Calculated properties

transition-state theory on optB88-vdW//r2SCAN+rVV10 predicts that (2,4-dimethylpentadienyl)(ethylcyclopentadienyl)ruthenium adsorbed on a full inhibitor layer of acetic acid (bound by AcOH + OH* → C2H3O2* + H2O; 0.7 per nm²) on methylated amorphous SiO2 (a model of SiOCH), with 2.8 Si-CH3 and 1.4 OH per nm² (1.45 nm² cell, gas at 10 Pa) (remark: not checked against measurements; one patch of a glass that a learned potential made; the slab may have a lower form; with estimated vibrations) has a log10 θeq of the intact molecule at 250 °C, neglecting reactions of -7.2.
DFT (r2SCAN) gives an O atom (bonded to 2 Ga and 2 Zn; 2.79 Å from the defect) at an O vacancy holding one H (charge +1; as H on metal; the missing O was bonded to 2 In, 1 Ga and 1 Zn; nearest metals Ga at 1.6 Å, Zn at 2.0 Å, In at 2.2 Å, In at 2.6 Å and Zn at 3.3 Å) in amorphous InGaZnO4 generated with a cooling rate of 3 K/ps (remark: not checked against measurements; a learned potential made the glass; without the cell's charged background, about 0.2 eV higher per unit of positive charge; with the core hole its sign may differ) an initial-state O 1s core-level binding energy shift relative to the O average in the defect-free film of 0.57 eV and an initial-state O 1s core-level binding energy shift relative to the same atom in the defect-free structure of 0.15 eV.
r2SCAN+rVV10 gives a free-standing (110) film of 12 cation layers cut from tetragonal (P42/nmc) HfO2 (indexed on a 3.6 × 3.6 × 5.2 Å cell, bare) (remark: this method missed its lab check; it may have no barrier to the lower form; only metastable) a percentage change from bulk in the separation of cation layers 1 and 2 (labelled from the surface inwards, mean of upper and lower faces) of 7.8 %, a percentage change from bulk in the separation of cation layers 2 and 3 (labelled from the surface inwards, mean of upper and lower faces) of 1.5 %, a percentage change from bulk in the separation of cation layers 3 and 4 (labelled from the surface inwards, mean of upper and lower faces) of 1.1 %, a percentage change from bulk in the separation of cation layers 4 and 5 (labelled from the surface inwards, mean of upper and lower faces) of 0.5 %, a percentage change from bulk in the separation of cation layers 5 and 6 (labelled from the surface inwards, mean of upper and lower faces) of 0.2 % and a percentage change from bulk in the separation of cation layers 6 and 7 (labelled from the surface inwards, mean of upper and lower faces) of 0.1 %.
r2SCAN on r2SCAN+rVV10 geometries gives a surface Si atom (bonded to 3 Si, and to S of the adsorbate; 0.3 Å below the adsorbate-free surface's top heavy atom) beside reacted SOCl2 (split into OS (on Si) and 2 × Cl (on Si)) on Si(100)-p(2×2) (clean, buckled dimers) (coverage 0.85 per nm²) (remark: other products may be lower) an atoms-in-molecules (AIM) charge on Si in the ground state of 0.56 e and a Bader charge on core-ionised Si, counting the hole's positive charge of -0.76 e.
ωB97M-V//ωB97X-D3(BJ) predicts that the gas-phase dissociative electron attachment e⁻ + IrCp(chd) → Ir(chd) + Cp⁻ (chd: 1,3-cyclohexadiene) (remark: not checked against measurements) has a thermochemical threshold at 0 K of 3.79 eV.
RPBE gives Cu diffusion along the (11-21)[1-100] symmetric tilt grain boundary in hcp Ru (remark: the same calculation in r2SCAN missed its lab check) an E_seg relative to the most stable bulk Ru site (negative = bound) of -0.50 eV.